As measured, YRh2 (Fd-3m) has a = 7.459 Å (C15 Cu2Mg type). At the vdW-DF2 level, YRh2 in Fd-3m shows a lattice parameter a of 7.735 Å.